DFT results

At the PBEsol on r²SCAN+rVV10 geometries level, a free-standing (001) film of 6 cation layers cut from antipolar orthorhombic (Pbca) HfO2 (indexed on a 10.0 × 5.2 × 5.0 Å cell, bare, doped with 1 Al for Hf and 1 interstitial H per 52 Å² cell, dopants in the second cation layer) (remark: the same calculation in r2SCAN+rVV10 missed its lab check; includes a lasting rearrangement of the host; includes a move of the H to the surface) shows a dopant segregation energy referenced to the central layers of the film (negative values favour segregation) of -1.587 eV per Al.